DFT results

## ordered AlSb0.4As0.6 (Cm)
DFT-r2SCAN results
mean Sb-site bond distance (CN = 4): 2.641 Å